First-principles data

α-cristobalite SiO2(101) surface with 4.9 single silanol groups per nm², band of the bend of OH bonded to Si (the highest in wavenumber of 4 such; one mode per cell) at the reacting site after the step O-H* + Si(nPr)(OMe)3 → O-Si(nPr)(OMe)2* + MeOH, cell covering 1.6 square nanometres by DFT (PBEsol) (remark: not checked against measurements; the product may have lower forms; rough, from few k-points) => infrared intensity per cell, sum of the two in-plane polarizations 35 km/mol
β-Si3N4(0001) covered with OH (6.0 nm⁻²) and NH (6.0 nm⁻²), band of the bend of OH bonded to Si (3 modes per cell) at the reacting site after the step O-H* + Hf(NMe2)4 → O-Hf(NMe2)3* + HNMe2, cell covering 1.5 square nanometres by DFT (PBEsol) (remark: not checked against measurements; the product may have lower forms; rough, from few k-points) => infrared intensity per cell, sum of the two in-plane polarizations 240 km/mol
H-terminated Si(110) (apart from the reaction site), band of the Si-H stretch of SiH bonded to three Si (2 modes per cell) beside the reacting site before the step SiHCl3(g) → SiHCl2* + Cl* (at two bonded surface atoms (bare Ge and bare Ge)), cell covering 1.3 square nanometres by DFT (PBEsol) (remark: not checked against measurements) => out-of-plane IR intensity per cell 12 km/mol